MgCdZnO$_{3}$ (#156), Cu atom occupying a Zn lattice site (site 1 of 2), 25% Cu doping by DFT-PBEsol => calculated energy of the lowest unoccupied state relative to the highest occupied state 0.000 eV
C, isolated sheet by DFT-PBE => calculated energy of the lowest unoccupied state relative to the highest occupied state 0.000 eV
Mo4S7Se (P3m1), N substituting for S (site 5 of 7), 3.57% N by GFN1-xTB (tight binding) (remark: doubtful: it relaxed to a cell whose proportions differ from the given one's by over 8%) => calculated energy of the lowest unoccupied state relative to the highest occupied state 0.000 eV
2H-MoS2 (P63/mmc), neutral Mo vacancy, 24-atom cell by DFT-HSE06 (remark: doubtful: the moment doesn't fit the electron count, so bands are partly filled on this k-mesh) => calculated energy of the lowest unoccupied state relative to the highest occupied state 0.000 eV, net magnetic moment of the simulation cell (spin only) 1.5 μB, maximum spin magnetic moment on a single atom 0.181 μB
SnGe3Si8 (P3m1), neutral Ge vacancy (site 2 of 3), 36-atom cell by DFT-HSE06 (remark: doubtful: the moment doesn't fit the electron count, so bands are partly filled on this k-mesh) => calculated energy of the lowest unoccupied state relative to the highest occupied state 0.000 eV, net magnetic moment of the simulation cell (spin only) 0.500 μB, maximum spin magnetic moment on a single atom 0.066 μB
Hf$_{2}$ZrS$_{3}$Se$_{3}$ (#156), Y atom occupying a Zr lattice site, substituted fraction x = 1/4 by vdW-DF-cx => calculated energy of the lowest unoccupied state relative to the highest occupied state 0.000 eV
ZrSe2 (P21/c), Nb substituting for Zr, 25% Nb by AM05 (remark: doubtful: the moment doesn't fit the electron count, so bands are partly filled on this k-mesh) => calculated energy of the lowest unoccupied state relative to the highest occupied state 0.000 eV
HfZrSSe$_{3}$ (#156), Bi atom occupying a Se lattice site (site 1 of 3), substituted fraction x = 1/12 by PBE+D3(BJ) => calculated energy of the lowest unoccupied state relative to the highest occupied state 0.000 eV
BaSrMgTeO$_{6}$ (#216), N atom occupying an O lattice site, 8.33% N doping by PBEsol0 => calculated energy of the lowest unoccupied state relative to the highest occupied state 2.513 eV, net magnetic moment of the simulation cell (spin only) 1 μB, maximum spin magnetic moment on a single atom 0.580 μB
In3Ga3As5Sb (P3m1), neutral As vacancy (site 2 of 5), 48-atom cell by DFT (LDA) (remark: doubtful: the moment doesn't fit the electron count, so bands are partly filled on this k-mesh) => calculated energy of the lowest unoccupied state relative to the highest occupied state 0.000 eV
Ge$_{7}$Si (#156), Al atom occupying a Ge lattice site (site 5 of 7), substituted fraction x = 1/28 by DFT (LDA) => calculated energy of the lowest unoccupied state relative to the highest occupied state 0.000 eV
In2Ga2Se3Te (P3m1), neutral In-on-Te antisite, 32-atom cell by PBE+D3 => calculated energy of the lowest unoccupied state relative to the highest occupied state 0.000 eV
Ge$_{9}$Si (#160), neutral vacancy on the Ge sublattice (site 5 of 9), 30 atoms per supercell by GFN1-xTB (tight binding) => calculated energy of the lowest unoccupied state relative to the highest occupied state 0.000 eV
ZnGeN$_{2}$ (#156), neutral interstitial N, 36 atoms per supercell by DFT-r2SCAN => calculated energy of the lowest unoccupied state relative to the highest occupied state 0.000 eV
Na$_{2}$SeO$_{4}$ (#70), neutral interstitial Na, 28 atoms per supercell by HSEsol => calculated energy of the lowest unoccupied state relative to the highest occupied state 1.988 eV, net magnetic moment of the simulation cell (spin only) 1 μB, maximum spin magnetic moment on a single atom 0.298 μB
In$_{3}$Al$_{2}$NAs$_{4}$ (#8) by HSE06+D3(BJ) => calculated energy of the lowest unoccupied state relative to the highest occupied state 0.132 eV
CaAuAs (#194), neutral vacancy on the Au sublattice, 24 atoms per supercell by DFT (LDA) => calculated energy of the lowest unoccupied state relative to the highest occupied state 0.000 eV
wurtzite CdO, neutral H interstitial, 36 atoms per supercell by optB88-vdW => calculated energy of the lowest unoccupied state relative to the highest occupied state 0.000 eV
Ge3Si3N8 (C2), neutral Ge vacancy (site 1 of 2), 28-atom cell by DFT-PBEsol => calculated energy of the lowest unoccupied state relative to the highest occupied state 0.000 eV
In$_{2}$Al$_{3}$Sb$_{5}$ (#160), Si atom occupying an In lattice site (site 1 of 2), 25% Si doping by DFT-r2SCAN => calculated energy of the lowest unoccupied state relative to the highest occupied state 0.000 eV
2H-MoSe2 (P63/mmc), Nb substituting for Mo, under +3% of biaxial strain in the (0001) plane, 12.5% Nb by PBE+D3(BJ) => calculated energy of the lowest unoccupied state relative to the highest occupied state 0.000 eV
CaPbTe$_{2}$ (#123), neutral H interstitial, 32 atoms per supercell by WC => calculated energy of the lowest unoccupied state relative to the highest occupied state 0.000 eV
InGaPAs (I212121), neutral Ga-on-P antisite, 32-atom cell by DFT-PBE => calculated energy of the lowest unoccupied state relative to the highest occupied state 0.000 eV
Ge$_{5}$Si$_{3}$ (#8) by DFT-PBE => calculated energy of the lowest unoccupied state relative to the highest occupied state 0.025 eV